Calculations on cadmium on a lattice site (Cd_Si) in diamond cubic Si (charge +1, spin 3/2, about Td symmetry, nucleus: Cd with 4 Si at 2.58 Å, part of the defect and with the most spin) with HSE06 yield a ∫(ρ↑ − ρ↓) dV over the atom's Voronoi cell of 0.367 electrons, a local s-channel spin population (PAW-sphere projection) of -0.014 electrons, a p-projected spin magnetization within the atom's PAW sphere of 0.213 electrons, an atomic d spin population ρ_d (PAW sphere) of 0.032 electrons and a f-projected spin magnetization within the atom's PAW sphere of 0.003 electrons. Calculations on the vacancy-vacancy pair (V_C–V_C) in 4H-SiC (space group P6₃mc) (4H polytype, charge -1, spin 1/2, on the quasi-cubic site of C and the quasi-cubic site of C, about C1 symmetry, nucleus: C with 4 Si at 1.88 to 1.90 Å, 1.88 Å from the atom with the most spin) with r2SCAN on HSE06 geometries yield a ∫(ρ↑ − ρ↓) dV over the atom's Voronoi cell of 0.037 electrons.